{"compound": "V5Ge", "space_group": "Cmmm", "system": "+1.5% biaxial strain in the (100) plane, other dimensions held", "method": "mBEEF", "computed band gap [eV]": 0.0}
{"compound": "SbSO", "space_group": "I4/mmm", "system": "with the lattice vectors of BiSO", "method": "DFT-HSE06", "computed band gap [eV]": 0.5}
{"compound": "Sn4CGe3", "space_group": "P3m1", "system": "shear strain of +3.6% between the [0001] and [1-100] directions", "method": "DFT-HSE06", "computed band gap [eV]": 0.0}
{"compound": "C4H12I4N2", "space_group": "P-1", "method": "DD-RSH-CAM", "computed band gap [eV]": 3.5}
{"compound": "InAlSe3", "space_group": "Cmc21", "method": "HSE06+D3", "computed band gap [eV]": 2.1}
{"compound": "AlZn2Ni", "space_group": "P6_3/mmc", "method": "DFT-HSE06", "computed band gap [eV]": 0.0}
{"compound": "GaCu2AgTe4", "space_group": "I-42m", "system": "(001) biaxial strain, ε = +2%", "method": "DFT-r2SCAN", "computed band gap [eV]": 0.0}
{"compound": "Ag6Ti2HfMg3", "space_group": "Cmmm", "system": "under uniaxial strain of -2% in the [100] direction", "method": "DFT-HSE06", "computed band gap [eV]": 0.0}
{"compound": "Au2GdGe2", "space_group": "I4/mmm", "method": "DFT-r2SCAN", "computed band gap [eV]": 0.0}
{"compound": "TaPtS2Te2", "space_group": "P3m1", "method": "DFT (LDA)", "computed band gap [eV]": 0.0}
{"compound": "AgCoTi6", "space_group": "I4/mmm", "method": "HSE03", "computed band gap [eV]": 0.0}
{"compound": "Cu2MgSiSe4", "space_group": "I-42m", "method": "DFT-HSE06", "computed band gap [eV]": 2.0}
{"compound": "RuAl2B2", "space_group": "P4/mbm", "method": "DFT-HSE06", "computed band gap [eV]": 0.0}
{"compound": "In2Rh", "space_group": "Fm-3m", "method": "HSEsol", "computed band gap [eV]": 0.0}
{"compound": "C7H5NO5", "space_group": "P-1", "system": "(001) biaxial strain, ε = +0.75%", "method": "r2SCANh", "computed band gap [eV]": 3.5}
{"compound": "Sn4CuPt3Ba2", "space_group": "P-4m2", "system": "under uniaxial strain of +3% in the [001] direction", "method": "DFT-HSE06", "computed band gap [eV]": 0.0}
{"compound": "C10H16N2O3Te4", "space_group": "C2/c", "method": "HSE06+D3(BJ)", "computed band gap [eV]": 2.5}
{"compound": "ZnPt5Si", "space_group": "P4/mmm", "method": "DFT-HSE06", "computed band gap [eV]": 0.0}
{"compound": "Ga5N3PAs", "space_group": "R3m", "method": "DFT-r2SCAN", "computed band gap [eV]": 0.0}
{"compound": "Hf2LaKO6", "space_group": "Amm2", "system": "at p = 5 GPa", "method": "DFT-r2SCAN", "computed band gap [eV]": 4.1}
{"compound": "SrTa2O6", "space_group": "C2/m", "system": "+1% biaxial strain in the (100) plane", "method": "DFT-HSE06", "computed band gap [eV]": 5.7, "observed": "unstrained SrTa2O6 (orthorhombic, Pnma): band gap 4.4 eV"}
{"compound": "Zr3Rh", "space_group": "Pm-3n", "method": "HSEsol", "computed band gap [eV]": 0.0, "observed": "Zr3Rh (phase not stated): band gap 0 eV (a metal, no gap)"}
{"compound": "IrVGe", "space_group": "P-42m", "method": "DFT-HSE06", "remark": "doubtful", "computed band gap [eV]": 0.5}
{"compound": "W3Pt", "space_group": "Pm-3n", "system": "on the lattice of Nb3Pt", "method": "DFT-r2SCAN", "computed band gap [eV]": 0.0}